Computed values

TaTi2Cr3P3 (space group Amm2) by GGA-PBEsol => ΔEf -1.0 eV/atom
Rh₃Co₇ (space group P6̄m2) by optB88-vdW (remark: doubtful: it includes the strain energy of another functional's geometry) => ΔEf 0.1 eV/atom
(100)-oriented MgAg₂GeTe₄ surface (space group I4̄2m), thickness t = 6.3 Å by HSE => ionisation energy 5.9 eV
ScSbSe3 (space group P21/m) by vdW-DF-C09 => calculated energy gap 0.7 eV